First-principles data

Calculations on Bi3Sb3Se4S2Te3 (space group P1) with vdW-DF-C09 (remark: doubtful: it includes the strain energy of another functional's geometry) yield an alloy formation enthalpy from the P-1 parent compounds Bi6Se4S2Te3 and Sb6Se4S2Te3 of -7.515 meV per atom.